Within DFT (PBEsol), trinickel aluminide (Pm-3m) (L12, (111)[11-2] shear, remaining stress components relaxed to zero) (remark: past the first instability in PBEsol) is found to have a shortest interatomic distance d(Ni–Ni) at the highest stress for pairs that were neighbours before straining of 2.44 angstrom, a largest separation of initially neighboring nickel atoms at the highest stress reached of 2.68 angstrom, a smallest nickel–aluminum separation at maximum stress between atoms that were neighbours at zero strain of 2.44 angstrom and a d<sub>max</sub>(Ni–Al) at peak stress over pairs that are neighbors at zero strain of 2.68 angstrom.